Compound  Space group  Case  Theory  Remark  Result
RuMnAs2  No. 31  v_Mn (q = 0)  r2SCAN meta-GGA  -  vacancy-induced change in total magnetic moment -5.32 Bohr magnetons
Co3CdN  Pm-3m  -  r2SCAN meta-GGA  -  calculated density 9.02 g/cm³; formation energy ΔEcp relative to the most competing phases 77 meV/atom; energy of cohesion 3.93 eV/atom; total density of states (TDOS) at EF 0.55 per eV per atom
(102)-oriented BiCa2F2 surface  No. 139  -  r2SCAN meta-GGA  -  work function Φ 3.34 eV
Al7Ag8CaTe16  No. 82  -  HSEsol  -  E_f -0.47 eV/atom
CaNiGe3  I4mm  -  r2SCAN meta-GGA  -  elastic shear modulus 39 GPa; Young's modulus of elasticity 103 GPa
MoGe2  P6222  -  r2SCAN meta-GGA  -  E_f -0.05 eV/atom
Nd2Si2O7  No. 227  -  HSE06 hybrid DFT  4f levels left out  theoretical band gap 6.15 eV
NaSmSe2  R-3m  -  DD-RSH-CAM  4f levels left out  bandgap calculated with the DD-RSH-CAM functional 3.01 eV
ordered Hf0.2Zr0.8C  No. 139  -  r2SCAN meta-GGA  -  E_f -1.02 eV/atom
Ga2MgSiN4  No. 31  -  r2SCAN meta-GGA  -  electron effective mass m* 0.27 m0
Zr3Ru4In  R-3m  -  r2SCAN meta-GGA  -  net magnetic moment μ 0.00 μB/atom
PbTeSe3  No. 62  -  HSE06 hybrid DFT  -  theoretical band gap 0.53 eV
(11-20)-oriented V4Ge2C surface  No. 189  -  r2SCAN meta-GGA  on the VGe side of (11−20), O next to V, H to Ge and V  dissociative chemisorption energy of H2O with fragments on neighbouring sites at the r²SCAN level -2.17 eV
Fe3Y  No. 194  -  r2SCAN meta-GGA  -  bulk modulus 111 GPa
Al6Co5Li  No. 65  -  r2SCAN meta-GGA  the magnetic order is undecided  maximum on-site magnetic moment 0.68 Bohr magnetons; magnetisation μ0M 0.06 T; modulus of the electron spin polarization P(EF) 22 %
In2Bi2Te5  No. 164  -  vdW-DF-cx  -  E_f -0.20 eV/atom